Calculated properties

Formula  Case  Functional  Remark  Migration barrier for interstitial F⁻ along the easiest path [eV]
NiAs-type BaO  ion: F, by: interstitial, charge: -1, directions: 1  r2SCAN (on a learned potential's structures, which DFT didn't relax again where its forces were small, with any size correction from that potential's own relaxations)  here with no correction for the supercell's size  1.05